DFT results

DFT (LDA) run on V-Cu-Cd compound VCuCd2 (P4/mmm, No. 123), lattice fixed to that of VCuGa2 finished: density of states within about 0.2 eV of the Fermi energy = 0.995 states/eV per atom, average vF = 2.277 10⁵ m/s, highest spin magnetic moment among all atomic sites = 0.003 μ_B
DFT-PBEsol run on strontium manganese oxide (Sr3MnO) (Pm-3m, No. 221) finished: density of states within about 0.2 eV of the Fermi energy = 0.943 states/eV per atom, Hill-averaged shear modulus GH = 24.12 GPa, E_VRH = 59.61 GPa, elastic stiffness coefficient c11 = 60.63 GPa, elastic stiffness coefficient c12 = 26.03 GPa, elastic stiffness coefficient c44 = 30.15 GPa
DFT (LDA) run on Ti-Rh-Co-Tl compound TiRhCoTl (I-4m2, No. 119), lattice fixed to that of TiRhCoCd finished: density of states within about 0.2 eV of the Fermi energy = 0.852 states/eV per atom, average vF = 2.477 10⁵ m/s, spin polarization near the Fermi level = 18.15 %, highest spin magnetic moment among all atomic sites = 0.536 μ_B
OFR2 run on Ta2Si (ditantalum silicide) (I4/mcm, No. 140), ε_[100] = +1.6%, uniaxial finished: density of states within about 0.2 eV of the Fermi energy = 0.542 states/eV per atom
DFT-PBEsol run on zirconium carbide (Zr6C) (P-31m, No. 162) finished: density of states within about 0.2 eV of the Fermi energy = 0.967 states/eV per atom, Hill-averaged shear modulus GH = 48.11 GPa, E_VRH = 125.5 GPa, elastic stiffness coefficient c11 = 178.1 GPa, elastic stiffness coefficient c12 = 69.38 GPa, elastic stiffness coefficient c13 = 73.08 GPa
DFT-PBEsol run on Mo-Ru compound Mo7Ru (Im-3m, No. 229), lattice fixed to that of V7Ru finished: density of states within about 0.2 eV of the Fermi energy = 0.894 states/eV per atom, Hill-averaged shear modulus GH = 176.2 GPa, E_VRH = 475.1 GPa, elastic stiffness coefficient c11 = 744.4 GPa, elastic stiffness coefficient c12 = 411.7 GPa, elastic stiffness coefficient c44 = 183.0 GPa
HISS run on vanadium cobalt germanide (VCoGe2) (P4/nmm, No. 129), +1% (001) biaxial strain, out-of-plane dimension fixed finished: density of states within about 0.2 eV of the Fermi energy = 0.228 states/eV per atom
OFR2 run on Ta-Pt compound TaPt2 (Fd-3m, No. 227), lattice fixed to that of TaCo2 finished: density of states within about 0.2 eV of the Fermi energy = 0.662 states/eV per atom